DFT results

[r2SCAN meta-GGA] Si at the Σ5 (001) twist boundary in face-centred cubic Al, ground-state solute position, one solute per 0.80 nm² of boundary: shortest Si-Al distance from the solute = 2.56 Å, Voronoi volume of the Si solute = 16.2 Å³